| Crystal | Case | Functional | Remark | Maxwell-averaged electron ionisation rate coefficient ⟨σv⟩ at T_e = 2 eV [m³/s] | Maxwell-averaged electron ionisation rate coefficient ⟨σv⟩ at T_e = 3 eV [m³/s] | Maxwell-averaged electron ionisation rate coefficient ⟨σv⟩ at T_e = 5 eV [m³/s] | Maxwell-averaged electron ionisation rate coefficient ⟨σv⟩ at T_e = 10 eV [m³/s] |
|---|---|---|---|---|---|---|---|
| gaseous RuCp(dmpd) | name: (cyclopentadienyl)(2,4-dimethylpentadienyl)ruthenium | binary-encounter-Bethe (BEB) theory on Hartree-Fock orbitals with an ωB97M-V threshold | not checked against measurements; Hartree-Fock's electronic state may differ from DFT's | 1.6e-15 | 9.7e-15 | 5.2e-14 | 2.4e-13 |
| gaseous Au(OH) | name: hydroxogold | binary-encounter-Bethe (BEB) theory on Hartree-Fock orbitals with an ωB97M-V threshold | not checked against measurements; Hartree-Fock's electronic state may differ from DFT's | 1.8e-16 | 1.5e-15 | 1e-14 | 5.3e-14 |
| gaseous HfCl2(OtBu) | name: (tert-butoxo)dichlorohafnium | binary-encounter-Bethe (BEB) theory on Hartree-Fock orbitals with an ωB97M-V threshold | not checked against measurements; Hartree-Fock's electronic state may differ from DFT's | 6.5e-16 | 4.3e-15 | 2.7e-14 | 1.4e-13 |
| gaseous Ni(CNMe) | name: (methyl isocyanide)nickel | binary-encounter-Bethe (BEB) theory on Hartree-Fock orbitals with an ωB97M-V threshold | not checked against measurements; its ionization threshold is unsure; Hartree-Fock's electronic state may differ from DFT's | 1.1e-15 | 4.4e-15 | 1.7e-14 | 6.5e-14 |
| gaseous BCl3(py) | name: trichloro(pyridine)boron | binary-encounter-Bethe (BEB) theory on Hartree-Fock orbitals with an ωB97M-V threshold | not checked against measurements | 4.5e-16 | 4e-15 | 2.8e-14 | 1.5e-13 |
| gaseous HfH(NMe2)3 | name: tris(dimethylamido)hydridohafnium | binary-encounter-Bethe (BEB) theory on Hartree-Fock orbitals with an ωB97M-V threshold | not checked against measurements; Hartree-Fock's electronic state may differ from DFT's | 8.9e-16 | 6.2e-15 | 3.7e-14 | 1.9e-13 |
| gaseous Zr(SiH3)Cl3 | name: trichloro(silyl)zirconium | binary-encounter-Bethe (BEB) theory on Hartree-Fock orbitals with an ωB97M-V threshold | not checked against measurements; Hartree-Fock's electronic state may differ from DFT's | 3.3e-16 | 3.1e-15 | 2.2e-14 | 1.2e-13 |
| gaseous BrF2 | name: bromine difluoride | binary-encounter-Bethe (BEB) theory on Hartree-Fock orbitals with an ωB97M-V threshold | not checked against measurements | 2.7e-17 | 3.5e-16 | 3.4e-15 | 2.4e-14 |
| gaseous AlMe(NMe2) | name: (dimethylamido)(methyl)aluminium | binary-encounter-Bethe (BEB) theory on Hartree-Fock orbitals with an ωB97M-V threshold | not checked against measurements | 9.4e-16 | 5e-15 | 2.5e-14 | 1.1e-13 |
| gaseous SeMe(NHMe) | name: methyl(methylamido)selenium | binary-encounter-Bethe (BEB) theory on Hartree-Fock orbitals with an ωB97M-V threshold | not checked against measurements | 5.7e-16 | 3.7e-15 | 2e-14 | 9.2e-14 |
| gaseous RhCp(CNMe) | name: (cyclopentadienyl)(methyl isocyanide)rhodium | binary-encounter-Bethe (BEB) theory on Hartree-Fock orbitals with an ωB97M-V threshold | not checked against measurements; Hartree-Fock's electronic state may differ from DFT's; a ground state's spin is unsure | 1.8e-15 | 9e-15 | 4.2e-14 | 1.8e-13 |
| gaseous NCO | name: the neutral radical of the isocyanato ligand | binary-encounter-Bethe (BEB) theory on Hartree-Fock orbitals with an ωB97M-V threshold | not checked against measurements | 2.1e-17 | 2.7e-16 | 2.6e-15 | 1.8e-14 |